HfTa2Nb2C5 (R-3m), neutral Hf vacancy, 40-atom cell by r2SCAN → mean outward displacement of first-shell atoms from the defect site 0.066 Å, maximum displacement of a host atom from its unrelaxed position 0.102 Å
Sc2Pt2Ga (100) (Immm), 4.2 Å film by HISS+SOC (remark: doubtful: it includes the strain energy of another functional's geometry) → surface energy γ 1.72 J/m²
Y3PdAg2 (11-20) (P-3m1), 5.0 Å film by PBEsol → surface energy γ 1.06 J/m²
Nb2Mn3Al (P63/mmc) by HSE06 → mean density of states in a window of roughly ±0.4 eV centred on E_F 0.575 states/eV per atom, spin polarization P close to the Fermi level 5.96 %, largest on-site spin moment 3.905 μB
anticotunnite magnesium silicide, tin atom occupying a magnesium lattice site (12-fold site), 1 in 16 by LDA → mean density of states in a window of roughly ±0.4 eV centred on E_F 0.237 states/eV per atom
Ca4AuGa3 (Pmm2), platinum atom occupying a gold lattice site, 1 in 4 by PBEsol → mean density of states in a window of roughly ±0.4 eV centred on E_F 0.655 states/eV per atom
BaCaAu2 (110) (P4/mmm), 10.6 Å film by r²SCAN+D4 → theoretical bandgap 0.00 eV
Ru3Pt2NiAl2 (P4/mmm) by r2SCAN → lattice parameter a 2.771 Å, c-axis lattice parameter 14.06 Å, theoretical density 12.40 g/cc, mean nearest-neighbor separation 2.601 Å, mean Ni–neighbor distance (12 nearest neighbors) 2.579 Å
FrKAu4P2 (I-4m2), Cu substituting for Au, 1 in 16 by PBEsol → substitution energy E_sub 0.33 eV
Sr2MgPoO6 (C2/m), neutral antisite polonium on the strontium sublattice, 30-atom cell by DD-RSH-CAM → theoretical highest occupied to lowest unoccupied eigenvalue gap 2.604 eV
RhAg8 (001) (I4/mmm), 4.1 Å film by vdW-DF-C09 (remark: doubtful) → mean density of states in a window of roughly ±0.2 eV centred on E_F 0.545 states/eV per atom
MgZnPbMnO6 (R3) by PBEsol → mixing energy relative to Mg2PbMnO6 and Zn2PbMnO6 in the R3 structure 6.554 meV/atom, VRH Poisson's ratio 0.316, longitudinal sound velocity v_l (polycrystalline) 6.218 km s⁻¹, isotropic aggregate V_S 3.225 km s⁻¹, Debye temperature Θ_D from the average sound velocity 485.5 K
MnFeAl (I4mm) by PBEsol → formation energy from the elements -0.24 eV/atom
TaVMo2S6Se2 (Pm) by r²SCAN+D3(BJ) → theoretical bandgap 0.00 eV
Sc5Ge3 (P6_3/mcm), sodium atom occupying a germanium lattice site, 1 in 12 by r²SCAN+D3(BJ) → mean density of states in a window of roughly ±0.4 eV centred on E_F 0.684 states/eV per atom
Mg5CdSSe5 (P31m) by PBEsol → isotropic aggregate V_S 2.057 km s⁻¹, Debye temperature Θ_D from the average sound velocity 233.3 K